Calculated properties

| crystal | symmetry | method | remark | result |
|---|---|---|---|---|
| Pt7Cu | Fm-3m | PBEsol | without LO-TO splitting | highest phonon wavenumber at q = 0 (without LO–TO splitting) 212 1/cm |
| trigonal Ga4B2As3Sb3 | P3m1 | r2SCAN | - | formation energy 0.10 eV/atom |